{"compound": "tetragonal Ti4CuBi2 (101)", "space_group": "I4/mcm", "system": "8.7 Å film", "method": "LDA", "remark": "doubtful: it includes the strain energy of another functional's geometry", "surface formation energy [J/m^2]": 1.61}
{"compound": "monoclinic Hf2NiP (010)", "space_group": "P2_1/m", "system": "5.3 Å film", "method": "MACE-MPA-0 (machine-learned potential)", "surface formation energy [J/m^2]": 1.96}
{"compound": "orthorhombic Sr2Sn (001)", "space_group": "Pnma", "system": "5.0 Å film", "method": "r2SCAN", "surface formation energy [J/m^2]": 0.47}
{"compound": "trigonal Mg3RhPt2 (10-10)", "space_group": "P-3m1", "system": "7.6 Å film", "method": "optPBE-vdW", "remark": "doubtful: it includes the strain energy of another functional's geometry", "surface formation energy [J/m^2]": 1.76}
{"compound": "orthorhombic CoIn2 (100)", "space_group": "Fddd", "system": "5.2 Å film", "method": "r2SCAN", "surface formation energy [J/m^2]": 0.69}
{"compound": "Pt4NiAg", "space_group": "P4/mmm", "system": "(110) surface, 5.8 Å film", "method": "PBEsol", "surface formation energy [J/m^2]": 2.19}
{"compound": "rhombohedral InGa4N2As3 (11-20)", "space_group": "R3m", "system": "7.4 Å film", "method": "N12", "remark": "doubtful: it includes the strain energy of another functional's geometry", "surface formation energy [J/m^2]": -0.16}
{"compound": "tetragonal Hf4MoPd (110)", "space_group": "P4/mmm", "system": "9.4 Å film", "method": "optB88-vdW", "remark": "doubtful: it includes the strain energy of another functional's geometry", "surface formation energy [J/m^2]": 1.93}
{"compound": "tetragonal Zr2NbRh (110)", "space_group": "P4/mmm", "system": "7.0 Å film", "method": "HSE06", "remark": "doubtful: it includes the strain energy of another functional's geometry", "surface formation energy [J/m^2]": 2.07}
{"compound": "AgCu5", "space_group": "Amm2", "system": "(110) surface, 5.5 Å film", "method": "PBEsol", "surface formation energy [J/m^2]": 1.66}
{"compound": "monoclinic Mg2Ga2Al3 (110)", "space_group": "C2/m", "system": "11.2 Å film", "method": "PET-MAD-S 1.6 (machine-learned potential)", "surface formation energy [J/m^2]": 0.93}
{"compound": "orthorhombic KAu3Sn3 (100)", "space_group": "Pmmn", "system": "7.0 Å film", "method": "vdW-DF-C09", "remark": "doubtful: it includes the strain energy of another functional's geometry", "surface formation energy [J/m^2]": 0.81}